DFT results

| crystal | system | method | remark | E_mix (reference: Ga₂TeSe and Ga₂TeS sheets of the same type) [meV atom⁻¹] |
|---|---|---|---|---|
| Ga₆Te₃SeS₂ | atomically thin sheet | PET-OMAD-S+D3(BJ) (machine-learned potential) | doubtful: the cell and its end members may not have kept one structure | -1.873 |